| formula | case | method | remark | energy of the reaction's starting state measured from an isolated uncharged dangling bond, H<sub>2</sub> in vacuum and a hole at the In<sub>0.5</sub>Ga<sub>0.5</sub>As valence-band top [eV] | ΔE of the transition state vs. lone neutral DB, free H<sub>2</sub> and one hole at E<sub>VBM</sub>(In<sub>0.5</sub>Ga<sub>0.5</sub>As) [eV] |
|---|---|---|---|---|---|
| near-interface Ga dangling bond backed by three As, Al<sub>2</sub>O<sub>3</sub> on In<sub>0.5</sub>Ga<sub>0.5</sub>As(110) | 1.2 Å into the In0.5Ga0.5As from interface 1, the upper (110) face of In0.5Ga0.5As against Al2O3, total charge +1, reaction: Ga-H + H on an anion → bare Ga + H2 | hybrid DFT (HSE06) | one path at one site in one model; an end point may not be fully relaxed; not checked against measurements | -1.68 | -0.39 |